{"formula": "monoclinic Ca3Pd7Si4", "sg": "C2/m, #12", "xc": "r2SCAN", "lightness (L*)": 79, "color coordinate a*": -1, "CIE 1976 b* coordinate": 4, "CIE 1976 a,b chroma": 4}
{"formula": "orthorhombic Cu2BSe3", "sg": "Cmc2_1, #36", "xc": "r2SCAN", "lightness (L*)": 45, "color coordinate a*": -4, "CIE 1976 b* coordinate": -13, "CIE 1976 a,b chroma": 14}